Simulation summary

Q: What does DD-PBE0 on HSE06 geometries give for the (B_Si–Au_Si) defect complex in elemental silicon (charge +1, spin 1/2, about C3v symmetry, nucleus: Si with 4 Si at 2.35 to 2.36 Å, 5.74 Å from the atom with the most spin, mean of 3 alike) (remark: sensitive to the k-mesh)?
A: The net spin on the atom (in its Voronoi cell) is 0.012 electrons.